Calculated properties

compound, system, theory, remark, O-projected weight of the valence band edge, Ti-projected weight of the conduction band edge, O-projected weight of the conduction band edge
"perovskite SrTiO₃:Ca,Hf (2 Ca_Sr + 2 Hf_Ti per 8 f.u.)", "single SQS, zero stress, space group P1", r²SCAN+rVV10, not checked against measurements, 0.96, 0.89, 0.08